Task: estimate the DFT (LDA) result for the HfTe(11-20) surface (space group P-6m2, #187) (7.4 Å thick).
Answer: ionization potential 3.89 eV

As measured, bulk PbO2 (β, P42/mnm) has an optical gap of 1.7 eV.
Task: estimate the hybrid DFT (HSE06) result for the PbO2(001) surface (space group Pnma, #62) (14.1 Å thick) (remark: doubtful: the cells may differ in a second way, such as a distortion that only some of them made, so their differences needn't come from the stated change).
Answer: calculated band gap 0.83 eV

Q: What does DFT (r2SCAN) give for Sr substituting for Ba in Ba3Pt4Sn4 (space group I-42m) (1 in 9)?
A: The lattice constant a is 8.482 Å, the lattice constant c is 8.352 Å, the mean distance from the doped site to its 8 nearest neighbours is 3.381 Å and the change in volume per atom is -0.556 %.

Q: What does EAM (force field) give for Co8Mo (space group I4/mmm, #139) (remark: doubtful: it relaxed to a cell whose proportions differ from the given one's by over 8%)?
A: The shear modulus (Hill average) is 39.32 GPa, the Young's modulus (Hill average) is 109.3 GPa, the elastic constant C11 is 227.5 GPa, the elastic constant C12 is 104.1 GPa, the elastic constant C13 is 171.9 GPa and the elastic constant C33 is 183.8 GPa.

Q: What does MS0 give for the Sn2RuY(001) surface (space group Cmcm, #63) (14.7 Å thick)?
A: The density of states within about 0.2 eV of the Fermi level is 0.502 states/eV per atom.

Task: estimate the SevenNet-0 (machine-learned potential) result for P substituting for O in IrO2 (space group Pa-3) (1 in 16).
Answer: substitution energy 2.97 eV

Q: What does DFT (PBEsol) give for the AuTaHf(100) surface (space group P4/nmm, #129) (10.3 Å thick)?
A: The density of states within about 0.2 eV of the Fermi level is 0.847 states/eV per atom.

Task: estimate the DFT (PBEsol) result for a v(Tl)⁰ center (site 1 of 2) in TlRbBr3 (space group R-3, #148) (relative to the pure elements, supercell of 40 atoms).
Answer: formation energy 1.71 eV

Q: What does HISS give for a 2D form of As2S2Se?
A: The electron affinity is 3.16 eV.

Task: estimate the rSCAN result for a v(Sb)⁰ center in ordered Ga0.75Al0.25P0.75Sb0.25 (space group R3m, #160) (periodic cell with 32 atoms) (remark: doubtful).
Answer: net spin moment of the cell 1.065 μB and largest spin moment on one atom 0.112 μB

Task: estimate the r²SCAN+D3(BJ) result for ordered Al0.75Ga0.25SI (space group Cm, #8).
Answer: bulk modulus 18 GPa

Q: What does DFT (PBEsol) give for a Li(Nb)⁰ center in Nb2Ba3LiO9 (space group P-3m1, #164) (relative to the pure elements, supercell of 30 atoms)?
A: The formation energy is 12.19 eV.

Task: estimate the DFT (r2SCAN) result for Sr2AgSn5 (space group I4mm).
Answer: lattice constant a 6.654 Å and lattice constant c 10.78 Å

Task: estimate the DFT (LDA) result for the Ti4MgO8(001) surface (space group F-43m, #216) (12.6 Å thick) (remark: doubtful: it includes the strain energy of another functional's geometry).
Answer: surface energy 0.89 J/m2

Q: What does HSEsol give for the AgSrBa2(010) surface (space group Pnma, #62) (11.1 Å thick)?
A: The density of states within about 0.2 eV of the Fermi level is 1.130 states/eV per atom.

Q: What does PET-OMat-S (machine-learned potential) give for the (001) surface of Co5Ni2 (space group C2/m) (10.8 Å film)?
A: The surface energy is 2.58 J/m2.

Q: What does HSEsol give for a slab cut parallel to the (100) plane of InBaP (ca. 8 Å thick, in the ordered crystal's own setting)?
A: The work function is 3.36 eV.

Q: What does TPSSh give for a Ru(Ge) center in GeAs2Te4 (space group R-3m, #166) (site fraction 1/4) (remark: doubtful)?
A: The calculated widest gap near the Fermi level is 0.565 eV and the calculated gap between filled and empty levels is 0.565 eV.

Task: estimate the MACE-MPA-0 (machine-learned potential) result for InZnLaMg (space group F-43m, #216).
Answer: bulk modulus 46 GPa

Q: What does hybrid DFT (HSE06) give for the (10-10) surface of Y3AuZn2 (space group P-3m1) (13.0 Å film)?
A: The calculated band gap is 0.00 eV.

Measurements on bulk YSi2 (phase not stated) find a band gap of 0 eV (metallic, no gap).
Q: What does HISS give for the AlB2-type YSi2(10-11) surface (10.4 Å thick)?
A: The calculated band gap is 0.00 eV.

Q: What does DFT (r2SCAN) give for ordered Cd0.75Zn0.25S0.25Se0.75 (space group Pm, #6)?
A: The lattice constant a is 6.891 Å, the lattice constant b is 4.170 Å and the lattice constant c is 7.320 Å.

Q: What does r²SCAN+rVV10 give for Pt3Zr2Se10 (space group C2/m, #12) (remark: doubtful)?
A: The electron effective mass is 0.68 m_e.

Task: estimate the DFT (r2SCAN) result for an Ag(Al) center in AlV2C MAX phase (space group P63/mmc, #194) (site fraction 1/8).
Answer: lattice constant a 2.891 Å, lattice constant c 13.21 Å, mean distance from the doped site to its 12 nearest neighbours 2.838 Å and change in volume per atom 1.217 %

Task: estimate the DFT (LDA) result for a Zn(Mg) center in CoRh5Mg2B2 (space group P4/mbm, #127) (site fraction 1/8).
Answer: density of states within about 0.4 eV of the Fermi level 0.622 states/eV per atom, spin polarisation near the Fermi level -33.98 %, net spin moment of the cell 10.59 μB and largest spin moment on one atom 1.911 μB

Q: What does DFT (PBEsol) give for Mg2Ni4C (space group I41/amd)?
A: The formation energy is -0.18 eV/atom.

Task: estimate the DFT (r2SCAN) result for an Al(Sn) center in SnGa2Ti5 (space group Fmmm, #69) (site fraction 1/4).
Answer: density of states within about 0.4 eV of the Fermi level 1.155 states/eV per atom

Task: estimate the DFT (r2SCAN) result for the VMnRbBr6(11-20) surface (space group P312, #149) (10.0 Å thick).
Answer: calculated band gap 0.35 eV

Task: estimate the DFT (r2SCAN) result for a Ge(P) center (site 1 of 6) in Ga3In4P6As (space group R3m, #160) (site fraction 1/18).
Answer: lattice constant a 4.061 Å, lattice constant c 70.10 Å, mean distance from the doped site to its 4 nearest neighbours 2.503 Å and change in volume per atom 0.461 %

Q: What does DFT (PBEsol) give for In3CdIr2Sr4 (space group Cm, #8)?
A: The density of states within about 0.4 eV of the Fermi level is 0.633 states/eV per atom and the energy of mixing from Sr2IrCd2 and Sr2IrIn2 in the C2/m structure is 13.32 meV/atom.

Q: What does LAK give for a Mg(Ti) center in CoTiSi (space group P-62m, #189) (16.7% Mg-doped)?
A: The reflectance at 589 nm is 55.12 %, the refractive index at 589 nm is 3.553, the extinction coefficient at 589 nm is 3.308, the refractive index at 193 nm is 1.990 and the extinction coefficient at 193 nm is 1.957.

Task: estimate the DFT (PBEsol) result for Pb8Sn2Se3S3Te4 (space group Amm2).
Answer: formation energy -0.41 eV/atom